hydroxylated tetragonal SrTiO<sub>3</sub>(001) surface with SrO termination in reconstructed form, carrying OH that bridge two Sr and lattice OH, after 5.0 HCl per nm² have adsorbed, 1.21 nm² surface cell | r2SCAN+rVV10 (remark: a rebuilt layer, which a real surface needn't reach; from a provisional projection) | mean ICOHP per H–O bond, added H with 1 O neighbours -9.31 eV | average covalent bond order ICOBI between H and O for newly added H bonded to 1 O 0.77